crystal; system; theory; remark; shortest C–Mo interatomic distance involving the solute [Å]; QTAIM charge of the C solute [e]; site volume of the C solute from Voronoi tessellation [Å³]
C at the Mo/TiN coincidence phase boundary, (110) plane of Mo against the N-terminated (111) plane of TiN; site of lowest segregation energy, one solute atom per 0.98 nm², near-coincidence match of 14:13 surface cells, in-plane rotation 0.8°, misfit accommodated by straining TiN 0.2% and -2.7%; r²SCAN; an idealized interface, with no sites tried inside the TiN; 2.04; -1.57; 9.3